{"compound": "bare W(110) slab", "system": "surface W atom (bonded to H and 10 W, and to C of the adsorbate; level with the adsorbate-free surface's top heavy atom) beside the adsorbed product of the step AlMe3 → AlMe2* + Me*, coverage 0.88 per nm²", "method": "r2SCAN+rVV10", "remark": "the product may have lower forms", "W-H bond distance [Å]": 2.21, "shortest W-W bond distance [Å]": 2.67, "longest W–W bond length [Å]": 3.21, "W–C bond length to the adsorbate [Å]": 2.42}